optB88-vdW predicts that phenanthrene (C14H10) (at 1.5 GPa) has a calculated band gap of 2.40 eV.
DD-RSH-CAM gives IrSbP [P2_1/c, No. 14] (-0.8% biaxial strain in the (001) plane) a calculated band gap of 1.26 eV.
r2SCAN gives AlAg3Co4 [Cm, No. 8] a calculated band gap of 0.00 eV.
HSE06 predicts that Cd3GeS3Te [Amm2, No. 38] has a calculated band gap of 1.50 eV.
PBEsol+DMFT gives V3NbAl2N2 [P3m1] (-1.5% biaxial strain in the (11-20) plane) a calculated band gap of 0.00 eV.
HSE06 predicts that GaScYN3 [Imm2, No. 44] has a calculated band gap of 2.04 eV.
SCAN+rVV10 gives Cs5AuO2Te [P4/mmm] (+0.75% uniaxial strain along [001]) a calculated band gap of 1.24 eV.
r²SCAN-L gives InZn4Cu5 [P4/mmm, No. 123] (-0.8% uniaxial strain along [110]) a calculated band gap of 0.00 eV.
HSE06 gives CoNiSn2 [P21/m] a calculated band gap of 0.00 eV.
LDA predicts that Mg2ScIn3 [Cmmm] has a calculated band gap of 0.00 eV.
PBEsol+D3 predicts that Mg2CdZnO4 [Pm] (+0.8% uniaxial strain along [100]) has a calculated band gap of 1.40 eV.
PBEsol gives In2Y7Se3 [C2/m, No. 12] (+1.5% biaxial strain in the (001) plane) a calculated band gap of 0.00 eV.
DD-RSH-CAM gives ZrCdO3 [Pnma, No. 62] (at 5 GPa) a calculated band gap of 5.10 eV.
GW (G0W0@r²SCAN) predicts that a 2D form of Pb2SeTe has a calculated band gap of 1.84 eV.
HSE06 gives Bi2SnZn [I-42d, No. 122] a calculated band gap of 0.00 eV.
PBEsol predicts that WLuBa2O6 [P4/mmm, No. 123] (-1% uniaxial strain along [100]) has a calculated band gap of 0.00 eV.
rMGGAC predicts that Al5Co4Pt [P4/m, No. 83] has a calculated band gap of 0.00 eV.
PBEsol+DMFT gives RhCo2Fe [C2/m, No. 12] a calculated band gap of 0.00 eV.
HSE06 gives Hg2Mg2SSe3 [R3m, No. 160] (-0.75% uniaxial strain along [1-100]) a calculated band gap of 0.92 eV.
SCAN+rVV10 predicts that Al5TaTi4 [P4/mmm, No. 123] (+1.6% biaxial strain in the (001) plane) has a calculated band gap of 0.00 eV.
HSE06 predicts that MgCdZn4Se6 [P3m1] has a calculated band gap of 2.03 eV.
PBEsol+DMFT predicts that Ga2Fe3Ti [P4/mmm, No. 123] has a calculated band gap of 0.00 eV.
PBEsol predicts that Zr4Sr3BaO12 [P-42m, No. 111] has a calculated band gap of 3.59 eV.
In experiments on unstrained NbO (phase not stated), the band gap is 0 eV (a metal, no gap). HSE06 gives NbO [P4/nmm] (on the lattice of VO) a calculated band gap of 0.00 eV.